CdHgZnTe3 (Imm2), (100) surface, 4.5 Å film | DFT-PBEsol | calculated band gap Eg: 1.56 eV
rutile VO2 (No. 136) | optB86b-vdW+U | net spin moment: 0.33 μB/atom
ZrCu2P2(0001) surface (No. 164), slab thickness = 6.1 Å | revPBE (remark: doubtful) | vacuum work function: 4.29 eV
ScLiTe4(001) surface (No. 14), slab thickness = 13.9 Å | DFT-PBE (remark: doubtful: it includes the strain energy of another functional's geometry) | surface energy: 0.24 J/m²